Calculated properties

## BiBaLiCl₆ (P312)
r2SCAN+rVV10 shifted to the HSE06 gap results
real part of the refractive index at 589 nm with the electric field perpendicular to c: 1.91
index of refraction for c-polarized light (589 nm): 1.89

## SnTl₄S₄ (P2₁/c)
r2SCAN+rVV10 shifted to the HSE06 gap results
refractive index at 589 nm at 20° to the c axis: 3.14
refractive index at 589 nm for light polarized at 34° to a: 3.29
refractive index along the b axis at 589 nm: 3.30

## CsPF₆ (R3̄)
r2SCAN shifted to the HSE06 gap results
real part of the refractive index at 589 nm with the electric field perpendicular to c: 1.40
index of refraction for c-polarized light (589 nm): 1.41

## Mo₃Li₂S₄ (P1)
r2SCAN shifted to the HSE06 gap results
refractive index at 589 nm for light polarized at 55° to a: 3.82
refractive index at 589 nm for light polarized at 41° to a: 3.95
589 nm refractive index along an indicatrix axis inclined at 25° to b: 3.96

## Tl3Re2OBr10 (I4/mmm)
r2SCAN+rVV10 shifted to the HSE06 gap results
real part of the refractive index at 589 nm with the electric field perpendicular to c: 2.67
index of refraction for c-polarized light (589 nm): 3.14

## C₃H₉Br₃P₂ (P2₁/c)
r2SCAN+rVV10 shifted to the HSE06 gap results
refractive index at 589 nm for light polarized at 7° to a: 1.93
n (λ = 589 nm, E nearly ⊥ ab): 2.11
refractive index along the b axis at 589 nm: 2.23

## AuBaS₆ (P1̄)
r2SCAN+rVV10 shifted to the HSE06 gap results
refractive index at 589 nm at 34° to the c axis: 3.21
589 nm refractive index along an indicatrix axis inclined at 37° to b: 2.55
refractive index at 589 nm for light polarized at 51° to a: 2.69

## Ag₂SeF₆ (C2/m)
r2SCAN shifted to the HSE06 gap results
refractive index along the b axis at 589 nm: 1.86
refractive index at 589 nm for light polarized at 13° to a: 1.86
refractive index at 589 nm at 11° to the c axis: 1.90

## Cs2Gd4Cu4S9 (C2/m)
r2SCAN shifted to the HSE06 gap results
refractive index at 589 nm for light polarized at 15° to a: 2.65
refractive index along the b axis at 589 nm: 2.72
refractive index at 589 nm at 33° to the c axis: 2.80

## Mo₂CrSe₂S₄ (R3m)
r2SCAN+rVV10 shifted to the HSE06 gap results
real part of the refractive index at 589 nm with the electric field perpendicular to c: 4.45
index of refraction for c-polarized light (589 nm): 3.46

## ZrS2 (P63/mmc)
r2SCAN+rVV10 shifted to the HSE06 gap results
real part of the refractive index at 589 nm with the electric field perpendicular to c: 3.31
index of refraction for c-polarized light (589 nm): 2.88
measured: ZrS2 (P-3m1): refractive index 3.14 (in the basal plane), refractive index 1.74 (along c)

## PbRbClF₂ (Cmcm)
r2SCAN shifted to the HSE06 gap + spin-orbit coupling results
refractive index at 589 nm for light polarized along a: 1.77
refractive index along the b axis at 589 nm: 1.77
index of refraction for c-polarized light (589 nm): 1.80

## Sr2Ag(AsO4)2 (C2/m)
r2SCAN shifted to the HSE06 gap results
index of refraction for c-polarized light (589 nm): 1.73
n(589 nm) for E ⊥ bc: 1.95
refractive index along the b axis at 589 nm: 2.63

## MgSr₃Si₂O₈ (P3̄m1)
r2SCAN shifted to the HSE06 gap results
real part of the refractive index at 589 nm with the electric field perpendicular to c: 1.73
index of refraction for c-polarized light (589 nm): 1.76

## CuAgBaF₆ (P312)
r2SCAN shifted to the HSE06 gap results
real part of the refractive index at 589 nm with the electric field perpendicular to c: 0.35
index of refraction for c-polarized light (589 nm): 1.56

## ZnDyCsS₃ (Cmcm)
r2SCAN+rVV10 shifted to the HSE06 gap results
refractive index at 589 nm for light polarized along a: 2.29
refractive index along the b axis at 589 nm: 2.18
index of refraction for c-polarized light (589 nm): 2.29

## WSr₂N₃ (P1̄)
r2SCAN shifted to the HSE06 gap results
refractive index n for 589 nm light polarised nearly perpendicular to (010): 2.57
refractive index at 589 nm for light polarized at 24° to a: 2.75
refractive index at 589 nm at 43° to the c axis: 2.98

## ScMgNaCl₆ (P3̄1c)
r2SCAN+rVV10 shifted to the HSE06 gap results
real part of the refractive index at 589 nm with the electric field perpendicular to c: 1.77
index of refraction for c-polarized light (589 nm): 1.75

## Rb2PbSn2S4 (C2/m)
r2SCAN+rVV10 shifted to the HSE06 gap results
refractive index at 589 nm for light polarized at 54° to a: 2.65
refractive index at 589 nm at 25° to the c axis: 2.76
refractive index along the b axis at 589 nm: 4.09

## C10H15ClN4O2S (P-1)
r2SCAN+rVV10 shifted to the HSE06 gap results
refractive index at 589 nm for light polarized at 31° to a: 1.62
589 nm refractive index along an indicatrix axis inclined at 24° to b: 2.00
refractive index at 589 nm at 47° to the c axis: 2.32

## K2Cd3F8 (C2/m)
r2SCAN shifted to the HSE06 gap results
index of refraction at 589 nm approximately perpendicular to the bc-plane: 1.43
refractive index at 589 nm at 3° to the c axis: 1.45
refractive index along the b axis at 589 nm: 1.45

## CdInBr3 (Pnma)
r2SCAN+rVV10 shifted to the HSE06 gap results
refractive index at 589 nm for light polarized along a: 2.35
refractive index along the b axis at 589 nm: 2.37
index of refraction for c-polarized light (589 nm): 2.34

## CsInS₂O₈ (P3̄)
r2SCAN shifted to the HSE06 gap results
real part of the refractive index at 589 nm with the electric field perpendicular to c: 1.59
index of refraction for c-polarized light (589 nm): 1.61

## Ca3As2 (R-3c)
r2SCAN+rVV10 shifted to the HSE06 gap results
real part of the refractive index at 589 nm with the electric field perpendicular to c: 3.15
index of refraction for c-polarized light (589 nm): 3.44

## La2MgO2Se2 (P-4m2)
r2SCAN shifted to the HSE06 gap results
real part of the refractive index at 589 nm with the electric field perpendicular to c: 2.38
index of refraction for c-polarized light (589 nm): 2.30

## In₂LaCsBr₆ (R3)
r2SCAN+rVV10 shifted to the HSE06 gap results
real part of the refractive index at 589 nm with the electric field perpendicular to c: 2.02
index of refraction for c-polarized light (589 nm): 1.99

## MnSO₄ (Pnma)
r2SCAN+U shifted to the HSE06 gap results
refractive index at 589 nm for light polarized along a: 1.66
refractive index along the b axis at 589 nm: 1.68
index of refraction for c-polarized light (589 nm): 1.67

## FeCuF₅ (P1̄)
r2SCAN+U shifted to the HSE06 gap results
refractive index at 589 nm for light polarized at 42° to a: 1.49
589 nm refractive index along an indicatrix axis inclined at 42° to b: 1.57
refractive index at 589 nm at 35° to the c axis: 1.61

## Ba₂CmWO₆ (C2/m)
r2SCAN+U shifted to the HSE06 gap results
refractive index along the b axis at 589 nm: 2.37
refractive index at 589 nm at 13° to the c axis: 2.38
refractive index at 589 nm for light polarized at 48° to a: 2.47

## V₂O₉P₂ (Pnma)
r2SCAN+U shifted to the HSE06 gap results
refractive index at 589 nm for light polarized along a: 2.16
refractive index along the b axis at 589 nm: 2.26
index of refraction for c-polarized light (589 nm): 2.01

## CaCF (C2/m)
r2SCAN shifted to the HSE06 gap results
n (λ = 589 nm, E nearly ⊥ ab): 1.68
refractive index at 589 nm for light polarized at 5° to a: 1.75
refractive index along the b axis at 589 nm: 1.96

## Ac2Mn2O3Se2 (I4/mmm)
r2SCAN shifted to the HSE06 gap results
real part of the refractive index at 589 nm with the electric field perpendicular to c: 2.42
index of refraction for c-polarized light (589 nm): 2.33